Computed values

* Ga6P3As2Sb in Pm, #6, Sb_As^{0} (site 1 of 2), supercell size: 24 atoms: DFT (PBEsol) calculated maximum gap around the Fermi energy 0.571 eV, calculated HOMO-LUMO gap 0.571 eV